DFT results

1. trigonal Y₂ZrN₃ in P-3m1, 12 GPa: DFT-HSE06 lowest q = 0 optical phonon frequency ν_opt (minus sign if imaginary) 150.7 1/cm
2. cubic MgHfAu₂ in Fm-3m: DFT-PBEsol average volume per atom 18.0 A^3/atom